NaLiThBr6 (P-31c) | r2SCAN+rVV10 | computed direct gap Eg,dir with spin-orbit coupling included: 4.25 eV
Sc3Pd2PtGa3 (P-62m, hexagonal) | r²SCAN | compression modulus: 123 GPa
BaSrMnSe3 (Pnma, orthorhombic) | r2SCAN+rVV10 | convex hull distance ΔE_hull: 21 meV per atom | cohesive energy of the solid: 4.52 eV per atom | theoretical density: 5.04 g/cm³
KCeCuTe4 (P4/nmm) | r2SCAN+rVV10 | magnetic moment per atom: 0.1 Bohr magnetons per atom